Simulation summary

Formula, Symmetry, Theory, Calculated band gap [eV]
CuBeGaSe3, "C2221, #20", r2SCAN, 1.4